Calculated properties

LiCaCd in Imma, No. 74 by DFT-r2SCAN -> net spin moment 0.0 μ_B/atom
Na6MgO4 in P6_3mc, No. 186 by DFT-r2SCAN -> net spin moment 0.0 μ_B/atom
tetragonal PdO in P4_2/mmc, No. 131 by r²SCAN+rVV10 -> net spin moment 0.0 μ_B/atom
Cs2PbBi2Te5 in R3m, No. 160 by r²SCAN+rVV10 -> net spin moment 0.0 μ_B/atom
CNBr in Pmmn, No. 59 by r²SCAN+D4 -> net spin moment 0.0 μ_B/atom
In3OBr in R3m, No. 160 by DFT-r2SCAN -> net spin moment 0.0 μ_B/atom
YbPd2Ge2 in I4/mmm by DFT-r2SCAN -> net spin moment 0.0 μ_B/atom
YAgS2 in I4_1/amd, No. 141 by DFT-HSE06 -> net spin moment 0.0 μ_B/atom
Li2RhAs in F-43m by DFT-PBE -> net spin moment 0.0 μ_B/atom
YbAg4 in I4/m, No. 87 by DFT-PBE -> net spin moment 0.0 μ_B/atom
Ra2TiO4 in Pna2_1, No. 33 by DFT-r2SCAN -> net spin moment 0.0 μ_B/atom
SrHgCd in P6_3/mmc, No. 194 by DFT-r2SCAN -> net spin moment 0.0 μ_B/atom
ZrNF in R-3m, No. 166 by r²SCAN+rVV10 -> net spin moment 0.0 μ_B/atom
Ba2PtAuSb2 in P-6m2, No. 187 by r²SCAN+rVV10 -> net spin moment 0.0 μ_B/atom
CsBF4 in P4/nbm, No. 125 by DFT-r2SCAN -> net spin moment 0.0 μ_B/atom
calcite-type GaBO3 by DFT-r2SCAN -> net spin moment 0.0 μ_B/atom
Y2TlC in P6_3/mmc, No. 194 by DFT-r2SCAN -> net spin moment 0.0 μ_B/atom
ThIrSb in P-62m by DFT-r2SCAN -> net spin moment 0.0 μ_B/atom
RbTlBaCr2O8 in R3m, No. 160 by r²SCAN+rVV10 -> net spin moment 0.0 μ_B/atom
Pt2CuGe3 in P-4m2, No. 115 by DFT-r2SCAN -> net spin moment 0.0 μ_B/atom
Mo2NH in I41/amd by DFT-PBEsol -> net spin moment 0.0 μ_B/atom
LaF3 in R-3c, No. 167 by r²SCAN+rVV10 -> net spin moment 0.0 μ_B/atom
TaVRu in I4mm, No. 107 by DFT-r2SCAN (remark: the magnetic order is undecided) -> net spin moment 0.0 μ_B/atom
LiBa2LaPb2 in P-4m2 by DFT-r2SCAN -> net spin moment 0.0 μ_B/atom